Simulation summary

Calculations on the reaction [C4H9S]* + MoO2Cl2 → Cl* + [C4H9S]MoO2Cl at a full inhibitor layer of butanethiol (bound by BuSH + F* → C4H9S* + HF; 4.2 per nm²) on amorphous HfO2 with 6.7 F per nm² (1.19 nm² cell, gas at 10 Pa) with transition-state theory on optB88-vdW//r2SCAN+rVV10 (remark: not checked against measurements; one patch of a glass that a learned potential made; the slab has a lower form; with estimated vibrations) yield an Arrhenius activation energy for desorption of the gaseous product at 400 °C of 1.29 eV and a 400 °C desorption rate constant of the gaseous product, as log10(k/s⁻¹) of 10.0. With transition-state theory on r2SCAN+rVV10, we obtain for the reaction N-H* + RuCp2 → N-Ru(C5H5)* + CpH (RuCp2 = bis(cyclopentadienyl)ruthenium) on low-cristobalite SiO₂(101) carrying 4.9 surface-bound NH₂ species per nm² (1.63 nm² surface unit cell, gas-phase pressure of 10 Pa) (remark: not checked against measurements; the slab has a lower form; the surface is metastable, as it has a lower form) an Arrhenius activation energy for desorption of the gaseous product at 250 °C of 1.12 eV, a log10 of the pre-exponential factor for product desorption in s⁻¹ at 250 °C of 18.3 and a 250 °C desorption rate constant of the gaseous product, as log10(k/s⁻¹) of 7.5. Calculations on the reaction O-H* + HfCl4 → O-HfCl3* + HCl at a full inhibitor layer of bis(dimethylamino)dimethylsilane (bound by SiMe2(NMe2)2 + H* → SiC4H12N* + C2H7N; 2.0 per nm²), less one molecule per cell, on amorphous MoO₃ with an OH density of 4.1 nm⁻², as a model of native Mo oxide (1.46 nm² surface unit cell, gas-phase pressure of 10 Pa) with transition-state theory on r2SCAN+rVV10 (remark: not checked against measurements; one patch of a glass that a learned potential made; with estimated vibrations) yield an Arrhenius activation energy for desorption of the gaseous product at 250 °C of 0.32 eV, a log10 of the pre-exponential factor for product desorption in s⁻¹ at 250 °C of 15.6 and a 250 °C desorption rate constant of the gaseous product, as log10(k/s⁻¹) of 12.4. With transition-state theory on optB88-vdW//r2SCAN+rVV10, we obtain for the reaction Mo(C6H6)(C6H6·H)* + H2 → Mo(C6H6·H)(H2)* + C6H6 (with the co-reactant's H-H bond parted) on β-Si3N4(0001) with 6.0 OH and 6.0 NH per nm², carrying the product of O-H* + Mo(C6H6)2 → O-Mo(C6H6)(C6H6·H)* (1.50 nm² surface unit cell, gas-phase pressure of 10 Pa) (remark: not checked against measurements; the slab has a lower form) an Arrhenius activation energy for desorption of the gaseous product at 250 °C of 0.33 eV and a 250 °C desorption rate constant of the gaseous product, as log10(k/s⁻¹) of 11.5. Calculations on the reaction O-H* + CoCp(CO)2 → O-Co(CO)2* + CpH (CoCp(CO)2 = dicarbonyl(cyclopentadienyl)cobalt) on TiN(111) surface with a full O monolayer at bulk-continuation N sites, one in three O present as O-H (0.93 nm² surface unit cell, gas-phase pressure of 10 Pa) with transition-state theory on r2SCAN+rVV10 (remark: not checked against measurements; a structure isn't fully relaxed) yield an Arrhenius activation energy for desorption of the gaseous product at 250 °C of 0.75 eV, a log10 of the pre-exponential factor for product desorption in s⁻¹ at 250 °C of 17.8 and a 250 °C desorption rate constant of the gaseous product, as log10(k/s⁻¹) of 10.6. With transition-state theory on r2SCAN+rVV10, we obtain for the reaction O-H* + Hf(NMe2)4 → O-Hf(NMe2)3* + HNMe2 (Hf(NMe2)4 = tetrakis(dimethylamido)hafnium) at a full inhibitor layer of 3-hexyne (bound by hexyne + H* → C6H11*; 2.8 per nm²), less one molecule per cell, on model of the native oxide film on cobalt, wurtzite CoO(0001) with bridging OH at a surface density of 5.7 nm⁻² (1.40 nm² surface unit cell, gas-phase pressure of 10 Pa) (remark: not checked against measurements; the separated products may be too high; with estimated vibrations) an Arrhenius activation energy for desorption of the gaseous product at 250 °C of 0.71 eV, a log10 of the pre-exponential factor for product desorption in s⁻¹ at 250 °C of 19.7 and a 250 °C desorption rate constant of the gaseous product, as log10(k/s⁻¹) of 12.9. With transition-state theory on rev-vdW-DF2//r2SCAN+rVV10, we obtain for the reaction [C5HF6O2]* + Ru(tmm)(CO)3 → [C5HF6O2]Ru(tmm)(CO)2* + CO (Ru(tmm)(CO)3 = tricarbonyl(trimethylenemethane)ruthenium) at a full inhibitor layer of hexafluoroacetylacetone (enol) (bound by Hhfac → C5HO2F6* + ½ H2; 2.7 per nm²) on clean (111) surface of copper (1.48 nm² surface unit cell, gas-phase pressure of 10 Pa) (remark: not checked against measurements; the separated products may be too high; with estimated vibrations) an Arrhenius activation energy for desorption of the gaseous product at 250 °C of 0.17 eV and a 250 °C desorption rate constant of the gaseous product, as log10(k/s⁻¹) of 12.9.